Computed values

RPBE run on Al₃GaInAs₅ in R3m, no. 160 finished: calculated widest gap in the density of states around EF = 0.462 eV, calculated energy separation between the highest filled and lowest empty states = 0.462 eV
HSE06+D3(BJ) run on Nb₂S₅ in C2, no. 5, (100) facet, 11.7 Å thick film finished: ionization potential (IP) = 6.88 eV
DFT-PBEsol run on MoP in P6̄m2, no. 187, (112̄0) facet, 9.7 Å thick film finished: average DOS within approximately ±0.2 eV of the Fermi level = 0.901 states/eV per atom
PBE+D3(BJ) run on VS₂ in P3̄m1, no. 164, sheet, 3L finished: average DOS within approximately ±0.2 eV of the Fermi level = 0.683 states/eV per atom